First-principles data

* amorphous-phase InGaZnO4, O atom (bonded to 1 In, 1 Ga and 1 Zn; 3.27 Å from the defect) at an O vacancy (charge 0; the missing O was bonded to 2 In, 1 Ga and 1 Zn; nearest metals In at 1.8 Å, Zn at 1.9 Å, Ga at 2.2 Å, In at 2.7 Å and Zn at 3.2 Å): LAK on r²SCAN geometries (remark: such values missed their lab check; a learned potential made the glass) ¹⁷O C_Q 3.83 MHz